Compound & Space group & System & Method & Remark & Substitution energy [eV] \\
\hline
Mg$_{2}$Cu$_{3}$Ge & P6$_{3}$/mmc, no. 194 & nickel replacing copper, sublattice concentration 1/18 & WC & doubtful: it includes the strain energy of another functional's geometry & -0.32 \\
Ba$_{3}$HfTi$_{2}$O$_{9}$ & P-3m1, no. 164 & antimony replacing titanium, sublattice concentration 1/6 & r2SCAN meta-GGA & - & 6.25 \\
MoSTe & P3m1, no. 156 & iodine replacing sulfur (site 1 of 3), sublattice concentration 1/12 & optB88-vdW & doubtful: it includes the strain energy of another functional's geometry & 1.60 \\
AlB2-type vanadium diboride & - & hafnium replacing vanadium, sublattice concentration 1/8 & HSE06 hybrid DFT & - & 0.22 \\
Ti$_{3}$CoZn$_{2}$ & P4/mmm, no. 123 & nickel replacing cobalt, sublattice concentration 1/4 & r2SCAN meta-GGA & doubtful: the cells may be in different spin or electronic states, so their differences needn't come from the stated change & -1.40 \\
δ′-niobium nitride & P6$_{3}$/mmc, no. 194 & rhodium replacing niobium, sublattice concentration 1/18 & MACE-MPA-0 (machine-learned potential) & - & 3.94 \\
ordered Hf$_{0.75}$Zr$_{0.25}$O$_{2}$ & I-42m, no. 121 & scandium replacing zirconium, sublattice concentration 1/5 & DFT (PBEsol) & - & 2.62 \\
Li4SrAs2 & R-3m & Si substituting for As, 1 in 14 & PET-OMat-S+D3(BJ) (machine-learned potential) & - & 2.46 \\